Calculated properties

pristine iridium (111) substrate, surface Ir atom (bonded to 9 Ir, and to Cl and Ti of the adsorbate; 0.1 Å above the adsorbate-free surface's top heavy atom) beside the adsorbed product of the step TiCl3* → TiCl2* + Cl* (earlier: TiCl4 dissociates at its bond to Cl), coverage = 0.98/nm2
functional: PBEsol ΔSCF on r2SCAN+rVV10 geometries
remark: its lab check passed, but had no case like this; the product may have lower forms
Ir 4f7/2 XPS peak position on a Fermi-referenced binding-energy scale calibrated with one measured line: 60.50 eV
ΔEB(Ir 4f7/2) relative to the substrate line: -0.31 eV